When Cs₂Hg₃S₄ [Ibam] is calculated with r²SCAN+rVV10, the calculated minimum direct band gap is 2.26 eV. In experiments on it, the band gap is 2.81 eV (direct).